Calculated properties

* Pd$_{13}$B$_2$ (P-1), gallium at the boron position, 1 in 4: hybrid DFT (HSE06) density of states within about 0.4 eV of the Fermi energy 0.609 states/eV per atom
* SrPd$_4$Si$_2$ (P4$_2$/mnm): vdW-DF3-opt1 density of states within about 0.4 eV of the Fermi energy 0.463 states/eV per atom
* Be4B (P4/nmm): HSE12s density of states within about 0.4 eV of the Fermi energy 0.071 states/eV per atom
* Sc$_3$Ir$_2$NiSn$_3$ (P31m), neutral scandium-on-iridium antisite, 27-atom cell: AM05 density of states within about 0.4 eV of the Fermi energy 0.442 states/eV per atom
* Mg2Fe3P (R-3m), In substituting for Mg, 12.5% In: DFT (r2SCAN) (remark: not the ground state) density of states within about 0.4 eV of the Fermi energy 0.591 states/eV per atom, spin polarization around the Fermi energy -37.32 %, total spin moment m$_s$ of the cell 22.71 μ_B, highest spin magnetic moment among all atomic sites 2.157 μ_B
* Ti$_4$WCo$_3$ (P4/mmm), hafnium at the titanium position (next to 4 Co, 6 Ti and 4 W), 1 in 16: DFT (r2SCAN) density of states within about 0.4 eV of the Fermi energy 0.964 states/eV per atom
* Ti$_2$CoAl (Cm): MS-PBEl density of states within about 0.4 eV of the Fermi energy 0.883 states/eV per atom, spin polarization around the Fermi energy -10.83 %, highest spin magnetic moment among all atomic sites 0.875 μ_B
* Sc$_2$SiTe (R-3m): DFT (r2SCAN) density of states within about 0.4 eV of the Fermi energy 0.189 states/eV per atom